DFT results

Task: estimate the r²SCAN result for Ba2BiIrO6 [Fm-3m].
Answer: net magnetization 0.15 T and degree of spin polarisation at the Fermi energy -100 %

Q: What does r²SCAN+rVV10 give for rhombohedral Rb4PaU3Te8 [R-3m]?
A: The net magnetization is 0.21 T and the degree of spin polarisation at the Fermi energy is 100 %.

Task: estimate the r²SCAN result for tetragonal Cu3CrS4 [I-42m].
Answer: net magnetization 0.083 T and degree of spin polarisation at the Fermi energy 93 %

Task: estimate the r²SCAN result for FeCo4Pt5 [Pmmm].
Answer: net magnetization 1.16 T and degree of spin polarisation at the Fermi energy -55 %

Q: What does r²SCAN+U give for monoclinic Tl2UBr4F2 [C2/m]?
A: The net magnetization is 0.087 T.

Task: estimate the r²SCAN result for tetragonal Sr8CrRh3O16 [I-42m].
Answer: net magnetization 0.031 T and degree of spin polarisation at the Fermi energy -100 %

Task: estimate the r²SCAN result for orthorhombic CoPd5Pt6 [Immm].
Answer: net magnetization 0.37 T and degree of spin polarisation at the Fermi energy -33 %

Q: What does r²SCAN give for monoclinic Na2CdUS4 [P2/m]?
A: The net magnetization is 0.13 T.

Q: What does r²SCAN give for tetragonal MnFe3Rh12 [P4/mmm]?
A: The net magnetization is 0.49 T and the degree of spin polarisation at the Fermi energy is -20 %.

Task: estimate the r²SCAN result for tetragonal Ni9Al2Sn [P4/mmm].
Answer: net magnetization 0.18 T and degree of spin polarisation at the Fermi energy -65 %

Q: What does r²SCAN+U give for monoclinic Ca2ScCrO6 [P2_1/c]?
A: The net magnetization is 0.10 T.

Q: What does r²SCAN give for cubic Ni3CuC [Pm-3m]?
A: The net magnetization is 0.20 T and the degree of spin polarisation at the Fermi energy is 52 %.